DFT results

Si(100)-(2×1), with one F on each dimer atom, etch step (*Si)2(*SiF)SiF + CF2(g) → (*Si)2SiF-CF2-*SiF (CF2 inserting into the Si-Si dimer bond), 1.18 nm² cell by r²SCAN+rVV10 → Si-C distance at the transition state (a bond that the reaction forms, shorter of two) 2.53 Å, Si-C distance at the transition state (a bond that the reaction forms, longer of two) 3.03 Å, scissile Si–Si bond length in the transition-state geometry 2.46 angstrom